glassy Al0.5La0.3Y0.13Ti0.07O1.54 by r2SCAN+rVV10 (remark: a learned potential made the glass) → cv (harmonic, 100 K) 0.196 J/g·K, cv (harmonic, 150 K) 0.297 J/g·K, cv (harmonic, 200 K) 0.378 J/g·K, cv (harmonic, 250 K) 0.440 J/g·K, cv (harmonic, 300 K) 0.487 J/g·K, cv (harmonic, 400 K) 0.549 J/g·K
glassy silicon oxynitride (SiO1.479N0.347) by r2SCAN+rVV10 (remark: a learned potential made the glass) → cv (harmonic, 100 K) 0.231 J/g·K, cv (harmonic, 150 K) 0.384 J/g·K, cv (harmonic, 200 K) 0.515 J/g·K, cv (harmonic, 250 K) 0.627 J/g·K, cv (harmonic, 300 K) 0.722 J/g·K, cv (harmonic, 400 K) 0.868 J/g·K
amorphous C83Si17 at 2.499 g/cm³ by r2SCAN+rVV10 (remark: a learned potential made the glass) → cv (harmonic, 500 K) 1.15 J/g·K, cv (harmonic, 600 K) 1.27 J/g·K
amorphous Ge46Sb19As5Te30 by r2SCAN+rVV10 (remark: a learned potential made the glass) → cv (harmonic, 500 K) 0.249 J/g·K, cv (harmonic, 600 K) 0.251 J/g·K